Computed values

With PBE, we obtain for a neutral vacancy on the carbon sublattice (V$_\text{C}$) in C1 Si3 in P$\bar{4}$m2, tetragonal (32-atom cell, C-rich) a formation energy of 1.12 eV.

With rVV10, we obtain for a 2D form of 3R-MoTe$_{2}$ in R3m, rhombohedral (3 layers) a cleavage energy of 0.46 J/m2.

With mBJ, we obtain for ordered Ge$_{0.5}$Si$_{2.5}$N$_{4}$ in I$\bar{4}$, tetragonal a theoretical widest gap near the Fermi level of 4.874 eV and a theoretical gap between filled and empty levels of 4.874 eV.

Calculations on Ga1 In2 O6 Sc1 in R3, rhombohedral with PBEsol yield a longitudinal speed of sound in a polycrystal of 6.644 km/s, a transverse speed of sound in a polycrystal of 3.446 km/s and an elastic Debye temperature of 507.6 K.

With PBEsol, we obtain for the Al3 As2 Sb1 (100) surface in Imm2, orthorhombic (10.3 Å film) an electron affinity of 4.57 eV.

Calculations on Ge2 Pb1 Pd4 Sn1 in Cc, monoclinic with PBE yield a density of states within about 0.4 eV of the Fermi level of 0.289 states/eV per atom.

Calculations on the CuPt-ordered InAs$_{0.5}$Sb$_{0.5}$ (11$\bar{2}$0) surface (8.8 Å film) with LDA yield an ionization potential of 4.90 eV.

Calculations on Bi1 Na1 S2 in I4$_{1}$/amd, tetragonal with PBE yield an electron effective mass of 0.15 m_e.